Computed values

## Al3As5In3Sb in P3m1
r2SCAN results
atomic volume: 26.6 A^3/atom

## C3H12AlN in R3m
r2SCAN+rVV10 results
remark: doubtful
atomic volume: 9.2 A^3/atom

## Cu2GaMn in Fm-3m, relaxed from Fm-3m
r2SCAN-L results
atomic volume: 13.0 A^3/atom

## C6H8I4Hg2N2 in P-1
rVV10 results
atomic volume: 17.5 A^3/atom

## Ag4CoCu3 in P3m1, +1.5% (10-10) biaxial strain
EAM (force field) results
atomic volume: 14.9 A^3/atom

## TaAs (tantalum monoarsenide) in P-62m
PBEsol results
atomic volume: 19.6 A^3/atom

## Cl6Cu2W in R3
r2SCAN+D3(BJ) results
atomic volume: 21.4 A^3/atom

## C5N4 in R3c
optB88-vdW results
atomic volume: 13.4 A^3/atom